Ba4SnS5 (I4/m) by r²SCAN+rVV10 → formation energy -2.02 eV per atom
Ca2MnZn2As2O2 (I4/mmm) by r²SCAN → formation energy -1.54 eV per atom
TbFe4B (No. 191) by r²SCAN → formation energy -0.17 eV per atom
SrTi(BO3)2 (No. 148) by HSE → formation energy -2.93 eV per atom
PbGa2I6 (No. 146) by HSE → formation energy -0.65 eV per atom
YbFe6Ge6 (No. 191) by r²SCAN → formation energy -0.20 eV per atom
Na2LiAlF6 (No. 14) by r²SCAN+rVV10 → formation energy -3.47 eV per atom
K4ZnW3O12 (No. 2) by r²SCAN → formation energy -2.31 eV per atom
ZrNb2O6 (P42/mnm), no spin by r²SCAN+rVV10 → formation energy -3.08 eV per atom
Cu4W5O17 (No. 2) by HSE → formation energy -1.68 eV per atom
Cu2InS3 (Fdd2) by r²SCAN+rVV10 → formation energy -0.53 eV per atom
sudovikovite (PtSe2) by optB86b-vdW → formation energy -0.38 eV per atom
filled skutterudite NaFe4Sb12 by r²SCAN → formation energy -0.02 eV per atom
Sc4Co4Ge7 (No. 139) by r²SCAN → formation energy -0.56 eV per atom
Sc3Al5O12 (No. 230) by PBE0 → formation energy -3.36 eV per atom
Ca3MgTe4 (R-3m) by r²SCAN → formation energy -1.68 eV per atom
ordered Mg0.5Cd0.5Se (No. 115) by HSE → formation energy -1.08 eV per atom
La2NiP (No. 63) by r²SCAN → formation energy -1.00 eV per atom
La2CoO4 (No. 138) by r²SCAN+U → formation energy -3.03 eV per atom
Sm2Si2O7 (No. 14) by r²SCAN → formation energy -3.47 eV per atom
HfZr3 (P-6m2) by r²SCAN → formation energy 0.01 eV per atom
Ba2YBiO6 (No. 225) by HSE06+D3 → formation energy -2.61 eV per atom
Tb6RhCd5 (Immm) by r²SCAN → formation energy -0.48 eV per atom
SrV10O15 (No. 64) by r²SCAN+U → formation energy -2.54 eV per atom
Mg5CdO6 (P-3m1) by r²SCAN → formation energy -2.65 eV per atom
Pd5Te6 (No. 12) by r²SCAN → formation energy -0.29 eV per atom
CaCu4P2 (No. 136) by r²SCAN → formation energy -0.51 eV per atom
Sn2Sb2Se5 (No. 164) by HSE → formation energy -0.30 eV per atom; vs lab value: Sn2Sb2Se5 (phase not stated): formation enthalpy -338.6 kJ/mol (298 K, EMF)
Co4Pd3 (I4/mmm) by r²SCAN → formation energy 0.03 eV per atom
Heusler Co2MnSb by r²SCAN → formation energy -0.17 eV per atom
HfSe5 (No. 63) by r²SCAN+D4 → formation energy -0.75 eV per atom
K2MnO4 (Pnma) by r²SCAN+U → formation energy -1.69 eV per atom; vs lab value: formation enthalpy -1180 kJ/mol, or -1.747 eV/atom (orthorhombic)